Task: estimate the DFT-PBEsol result for tetragonal Ni5SiAs (space group P4/mmm).
Answer: lowest zone-center optical phonon frequency (negative if imaginary) 148.8 1/cm

Q: What does DFT-r2SCAN give for tetragonal MgAg2TiSe4 (space group I-4)?
A: The mean high-frequency relative permittivity is 7.315 and the long-wavelength refractive index n∞ averaged over polarisation directions is 2.705.

Task: estimate the DFT-PBEsol result for monoclinic K2SrMg2S4 (space group C2/m).
Answer: static dielectric constant ε0 10

Task: estimate the DFT-HSE06 result for cubic TiNiZnIn (space group F-43m).
Answer: atomic volume 15 A^3/atom